Formula, Space group, Case, measured, Functional, Remark, Result
CsCaMnCl6, C2, "(100) surface, 13.8 Å film", -, N12, -, ionization potential 6.4 eV
AgCd2GaSe4, Cm, "(010) surface, 4.2 Å film", "bulk AgCd2GaSe4 (phase not stated): band gap 1.74 eV (77 K, approximate value)", r²SCAN+D4, -, computed band gap 2.1 eV
Sc3Ir2CoSn3, No. 189, "niobium substituting for scandium (Nb_Sc), 1 in 9", -, DFT (r2SCAN), -, a 7.532 Å; c-axis length 3.277 Å; mean dopant–neighbour distance over the 13 closest atoms 2.993 Å; relative variation of the volume per atom -0.805 %
SrCuAs, -, "(11-20) film, about 8 Å thick (on the ordered crystal's own axes)", -, hybrid DFT (HSE06), doubtful: this k-mesh is coarse for a metal, ionization potential 3.6 eV
Ni3PdCu, No. 63, -, -, DFT-PBEsol, -, enthalpy of mixing ΔH_mix from the I4/mmm end members Pd4Cu and Ni4Cu 42.77 meV/atom; polycrystalline Poisson's ratio ν (Hill average) 0.325; aggregate compressional wave velocity VP 5.621 km s⁻¹; aggregate shear-wave velocity VS 2.864 km s⁻¹; Debye temperature derived from elastic moduli 423.7 K
Mn2Ga2Se5, -, freestanding sheet, -, DFT (r2SCAN), not the ground state, work function 4.1 eV
Sr4Mg3, Cmmm, "In substituting for Mg, 1 in 12", -, TM, doubtful: it includes the strain energy of another functional's geometry, ΔE_sub -0.7 eV
PtSe2, No. 205, -, -, HISS, -, DOS within ~0.4 eV of EF 0.430 states/eV per atom